DFT results

formula & symmetry & case & functional & result \\
\hline
IrCo & R$\bar{3}$m, No. 166 & lattice fixed to that of CoFe & DFT-r2SCAN & density of electronic states g(E) within roughly 0.2 eV on either side of the Fermi level 1.033 states/eV per atom; average v$_{F}$ 4.880 10⁵ m/s; spin polarisation in the vicinity of the Fermi level -6.07 %; largest local magnetic moment (spin contribution) 1.441 μ_B \\
NbVCN & P4/mmm, No. 123 & (001) in-plane biaxial strain of +2.4% & DFT-PBE & density of electronic states g(E) within roughly 0.2 eV on either side of the Fermi level 0.648 states/eV per atom; average v$_{F}$ 4.841 10⁵ m/s; strain energy 24.34 meV/atom; mean in-plane normal stress in the tension-positive convention 15.36 GPa \\
PdFe$_{7}$ & Cmmm, No. 65 & +2% [100] uniaxial strain & DFT-PBE & density of electronic states g(E) within roughly 0.2 eV on either side of the Fermi level 0.939 states/eV per atom; spin polarisation in the vicinity of the Fermi level -0.52 %; largest local magnetic moment (spin contribution) 2.697 μ_B; strain energy 1.108 meV/atom; stress along the uniaxial loading direction (positive for tension) 1.237 GPa \\
CuIrTi$_{2}$ & P4/mmm, No. 123 & - & vdW-DF-C09 & density of electronic states g(E) within roughly 0.2 eV on either side of the Fermi level 0.882 states/eV per atom; average v$_{F}$ 2.158 10⁵ m/s \\